First-principles data

When tetragonal Zn₂SeS (P-4m2) is calculated with DFT-PBE, the theoretical band gap is 1.67 eV.
When trigonal K₂Sn₂Si₂O₇ (P-3m1) is calculated with DFT (LDA) (remark: doubtful: it includes the strain energy of another functional's geometry), the E_form is -2.45 eV atom⁻¹.
We ran RPBE on tetragonal Cu₂CdSiSe₄ (I-4) (-1.2% equibiaxial strain in (001)) and found that its m_e* is 0.10 m0.
When trigonal CdZnS₂ (P3m1) ((0001) biaxial strain, ε_∥ = +1%, ε_⊥ = 0) is calculated with PET-OMat-S (machine-learned potential), the strain-induced change in total energy is 1.878 meV per atom and the average in-plane stress (tensile positive) is 1.271 GPa.
When orthorhombic MgCdHF₃ (Cmcm) (+1% equibiaxial strain in (001)) is calculated with DFT-PBEsol, the mean atomic volume is 12.6 Å³/atom.
When BaReBi2 (I-4m2) is calculated with revPBE, the density of states within about 0.2 eV of the Fermi energy is 0.813 states/eV per atom.
We ran DFT-PBE on RuCo2NiSi8 (C2/m) (-1% biaxial strain in the (010) plane) and found that its mean atomic volume is 13.4 Å³/atom.
When tetragonal Pb₂HfTiO₆ (I4/m) is calculated with DFT-PBE, the lowest ω_opt(Γ) (< 0 if imaginary) is -70.72 1/cm and the average ε_∞ is 7.302.